Simulation summary

Crystal, System, Functional, Remark, "Reaction energy for chemisorption from the gas, with reaction at the surface (negative = exothermic) [eV]"
O3 on a GaN(0001) slab with 75% as many Cl as top Ga atoms, "coverage 0.95 per nm², reacted: 2 of its O on 1 Ga, Cl came loose from the slab, and in the surface 4 Ga-Cl bonds opened and 2 Ga-Cl bonds formed", rev-vdW-DF2//r²SCAN+rVV10, not checked against measurements; the slab has an unscreened polarization field; other products may be lower, -0.27
"SiMe3Cl adsorbed on hydroxylated monoclinic ZrO2(-111), with 2.3 terminal OH, 2.3 bridging OH and 2.3 H2O per nm²", "coverage 0.75 per nm², reacted: split into SiC3H9 (on O) and Cl (on Zr), 1 Si-Cl bond opened", rev-vdW-DF2//r²SCAN+rVV10, not checked against measurements; other products may be lower, -1.22